Calculated properties

Within HSE06, GdLu₂H₃O₃ (No. 119) is found to have a theoretical E_g of 4.71 eV.